{"compound": "HfSi(2 0 1) surface", "space_group": "Pnma, No. 62", "system": "outer planes as cut: Hf/Hf/HfSi/Si at depths of 0.0/0.1/0.7/1.4 Å, axes: 6.9 × 3.8 × 5.2 Å", "method": "optB88-vdW//rev-vdW-DF2", "remark": "not checked against measurements", "work function [eV]": 3.75}